rev-vdW-DF2 gives the reaction MeCpH* → (MeCp)* + H* on Al/Sc-terminated Al3Sc(111) (MeCpH: 1-methylcyclopentadiene) (remark: this method missed its lab check) a barrier height from the adsorbed reactant to the transition state of 0.28 eV and a transition-state energy referenced to the vapor-phase reactant of -0.97 eV.

r2SCAN+rVV10//rev-vdW-DF2 predicts that the reaction HCN* → CH* + N* on Ru(0001) precovered with 7.9 F per nm² (1.02 nm² cell) (remark: the same calculation in rev-vdW-DF2 missed its lab check on clean surfaces' barriers; the layer rearranges into a higher form than its reference, and a lower one may exist; the barrier may be too low, as DFT didn't follow the whole path) has a barrier height from the adsorbed reactant to the transition state of 0.87 eV, an E_a of the reverse step, with the products adsorbed apart as the reference of 2.27 eV and a transition-state energy relative to that on the clean surface, both referenced to the gas phase of 1.00 eV.

RPBE//rev-vdW-DF2 gives the dissociation of adsorbed CH3C(CH)NH2 into adsorbed CH3C(C)NH2 and H on Rh(111) a barrier height from the adsorbed reactant to the transition state of 0.45 eV.

optB88-vdW//rev-vdW-DF2 predicts that CCN(a) → CN(a) + C(a), CoSi2(111), Si termination (remark: the same calculation in rev-vdW-DF2 missed its lab check) has a barrier height from the adsorbed reactant to the transition state of 1.30 eV.

rev-vdW-DF2 gives the reaction SiBr2Cl2* → SiBrCl2* + Br* on Si-terminated C49-TiSi2(021) (axes a < c < b) (remark: this method missed its lab check; the saddle is mainly another motion than the bond's breaking) a barrier height from the adsorbed reactant to the transition state of 0.49 eV and a transition-state energy referenced to the vapor-phase reactant of 0.08 eV.

optB88-vdW//rev-vdW-DF2 gives the formation of Al(CH3CH(CH3)O)* and CH3* from Al(CH3CH(CH3)O)(CH3)* on the Al3Ti(110) surface terminated by aluminum (remark: the same calculation in rev-vdW-DF2 missed its lab check; the top lies below the separated reactants or products) a barrier height from the adsorbed reactant to the transition state of 0.95 eV.

r2SCAN+rVV10//rev-vdW-DF2 predicts that the reaction Ti(CH3CH(CH3)OH)N* → TiN* + CH3CH(CH3)OH* on N/Ti-terminated TiN(100) (remark: the same calculation in rev-vdW-DF2 missed its lab check) has a barrier height from the adsorbed reactant to the transition state of 0.49 eV.

RPBE//rev-vdW-DF2 gives the reaction C6H6* → CHCHCHCHCHCH* on W(110) a barrier height from the adsorbed reactant to the transition state of 1.00 eV and a transition-state energy referenced to the vapor-phase reactant of 0.03 eV.

r2SCAN+rVV10//rev-vdW-DF2 predicts that the elementary step Ir(PF3)2* + * → Ir(PF3)* + PF3* on Ir(111) (remark: the same calculation in rev-vdW-DF2 missed its lab check; the saddle has no imaginary mode on a rigid slab) has a barrier height from the adsorbed reactant to the transition state of 0.38 eV.

optB88-vdW//rev-vdW-DF2 gives the reaction Mo((CH3)3CN)(NH3)* → Mo((CH3)3CN)* + NH3* on Mo/N-terminated β-Mo2N(001) (remark: the same calculation in rev-vdW-DF2 missed its lab check) a barrier height from the adsorbed reactant to the transition state of 0.73 eV.

optB88-vdW//rev-vdW-DF2 predicts that HCHO* → HCO* + H* on the Ni/Si-terminated NiSi(010) surface (lattice parameters b < a < c) (remark: the same calculation in rev-vdW-DF2 missed its lab check) has a barrier height from the adsorbed reactant to the transition state of 0.95 eV and a transition-state energy referenced to the vapor-phase reactant of -1.43 eV.

optB88-vdW//rev-vdW-DF2 gives the elementary step Ta(NH2)F2* → Ta(HF)(NH)F* on the N termination of ε-TaN(10-11) (remark: the same calculation in rev-vdW-DF2 missed its lab check) a barrier height from the adsorbed reactant to the transition state of 2.14 eV.

r2SCAN+rVV10//rev-vdW-DF2 gives HCl* → Cl* + H* on Cl-precovered Mo(110) (5.3 Cl atoms/nm²) (1.12 nm² cell) (remark: the same calculation in rev-vdW-DF2 missed its lab check on clean surfaces' barriers; an adsorbed state may be short-lived; the saddle is mainly another motion than the bond's breaking) a barrier height from the adsorbed reactant to the transition state of 0.18 eV.

RPBE//rev-vdW-DF2 predicts that the surface reaction CH2CH* → CH2* + CH* on the Si termination of TiSi(210) indexed with b < c < a has a barrier height from the adsorbed reactant to the transition state of 1.55 eV.

optB88-vdW//rev-vdW-DF2 gives the reaction cyclo[CH2CH2CH2CHCH]* → cyclo[CH2CH2CHCHCH]* + H* on Mo/Si-terminated tetragonal MoSi2(110) (remark: the same calculation in rev-vdW-DF2 missed its lab check) a barrier height from the adsorbed reactant to the transition state of 0.70 eV and a transition-state energy referenced to the vapor-phase reactant of -0.43 eV.

optB88-vdW//rev-vdW-DF2 predicts that the C2H4* → CH2CH* + H* step on the Si-terminated IrSi(011) slab (axes b < a < c) (remark: the same calculation in rev-vdW-DF2 missed its lab check) has a barrier height from the adsorbed reactant to the transition state of 0.77 eV and a transition-state energy referenced to the vapor-phase reactant of -0.31 eV.

RPBE//rev-vdW-DF2 predicts that loss of one I atom from adsorbed SiFI3 to the surface, forming SiFI2* and I*, on Si-terminated TaSi2(10-12) (remark: the reactant is unbound in this method, so this means little) has a barrier height from the adsorbed reactant to the transition state of 0.29 eV.

RPBE//rev-vdW-DF2 gives the reaction SiN* → N* + Si* on Al-terminated γ-TiAl(110) a barrier height from the adsorbed reactant to the transition state of 0.33 eV.

optB88-vdW//rev-vdW-DF2 predicts that the reaction dmap* → CH3N(CH3)CHCH(CH3)O* + H* on Si-terminated NiSi2(111) (dmap: 1-dimethylamino-2-propoxide) (remark: the same calculation in rev-vdW-DF2 missed its lab check; the barrier may be too low, as DFT didn't follow the whole path) has a barrier height from the adsorbed reactant to the transition state of 1.38 eV.

r2SCAN+rVV10//rev-vdW-DF2 gives the reaction CH2C(O)CHN(CH2)CH2O* → CH2NCHC(CH2)O* + HCHO* on Cu(111) (remark: the same calculation in rev-vdW-DF2 missed its lab check) a barrier height from the adsorbed reactant to the transition state of 1.06 eV.

RPBE//rev-vdW-DF2 gives the elementary step CH3CHC* → CH2CHC* + H* on the Ru/Si-terminated (110) surface of RuSi in the CsCl structure type a barrier height from the adsorbed reactant to the transition state of 1.53 eV.

optB88-vdW//rev-vdW-DF2 gives the SiH3* → SiH2* + H* step on the Si-terminated PtSi(011) slab (axes b < a < c) (remark: the same calculation in rev-vdW-DF2 missed its lab check; the saddle has no imaginary mode on a rigid slab) a barrier height from the adsorbed reactant to the transition state of 0.81 eV.

rev-vdW-DF2 predicts that the SiF4* → SiF3* + F* step on the Si-terminated RhSi(011) slab (MnP prototype, axes b < a < c) (remark: this method missed its lab check) has a barrier height from the adsorbed reactant to the transition state of 0.69 eV and a transition-state energy referenced to the vapor-phase reactant of 0.46 eV.

r2SCAN+rVV10//rev-vdW-DF2 predicts that the reaction Ni(iPr-dad)* → Ni* + iPr-dad* on Ni-terminated δ-Ni2Si(100) (axes b < a < c) (iPr-dad: 1,4-diisopropyl-1,4-diazabutadiene) (remark: the same calculation in rev-vdW-DF2 missed its lab check; an earlier saddle may be higher) has a barrier height from the adsorbed reactant to the transition state of 0.66 eV.